[r²SCAN] PbSi₂O₆ (P-31m, trigonal): net spin moment = 0.00 μB per atom
[Boltzmann equation in r2SCAN+U] V₂BaSi₄O₁₂ (C2/m, monoclinic), temperature: 300: mean phonon Γ/ω (r2SCAN+U, 300 K) = 2.2 %, off-diagonal share of the phonon thermal conductivity at 300 K in an r2SCAN+U BTE calculation = 12.61 %